Computed values

Formula; System; Theory; Remark; Result
ZrSSe (Se-Zr-S from the bottom) on ZrSe2 bilayer as its top layer slides from the AbC AcB into the AbC BaC stacking; stacking written from the bottom layer up, anion sites capitalized, lattice mismatch fully accommodated by strain; LDA; "not checked against measurements; rough, as the gap is nearly or fully closed"; "change in the electrostatic potential jump, upper minus lower vacuum -248.6 mV; magnitude of ΔP_2D/2 on switching (out-of-plane dipole per unit area) 1.101 pC/m; sliding energy barrier per unit cell out of AbC AcB stacking 14.93 meV per unit cell; interlayer sliding barrier per area (AbC AcB start) 1.271 meV/Å²; sliding energy barrier per unit cell out of AbC BaC stacking 11.22 meV per unit cell; ideal interlayer shear strength for sliding from AbC AcB stacking 290 MPa"
stack of two antiparallel CdCl2 monolayers slipping from the AbC AcB to the AbC BaC stacking sequence; stacking order: bottom → top, anions: uppercase; HSE06-D3(BJ) on r²SCAN+rVV10 geometries; not checked against measurements; "change in the electrostatic potential jump, upper minus lower vacuum 28.7 mV; magnitude of ΔP_2D/2 on switching (out-of-plane dipole per unit area) 0.127 pC/m"